DFT results

Ba$_4$Ca$_4$Ga$_3$Sn (P1) by PET-OMAD-S (machine-learned potential) => highest phonon frequency at q = 0 for the cell used in the calculation 171.2 cm-1, mixing enthalpy with respect to C2/m BaCaGa and C2/m BaCaSn 0.181 meV per atom
Ta$_4$NiPd$_5$ (Cmmm) by HSE12 => calculated bandgap 0.0 eV